1. reaction Cu(hfac)2* → Cu(hfac)* + hfac* on Al-terminated θ-CuAl2(001) precovered with 3.8 CH3 per nm², 1.83 nm² cell, hfac: hexafluoroacetylacetonate: rev-vdW-DF2 (remark: the saddle has no imaginary mode on a rigid slab; the surface itself rearranges; the search may have missed a lower arrangement of the layer) length of the breaking Cu-O bond in the transition state 3.05 Å, net atomic Bader charges summed over the adsorbate in the transition state -5.12 e, ZPE correction to the forward barrier -0.01 eV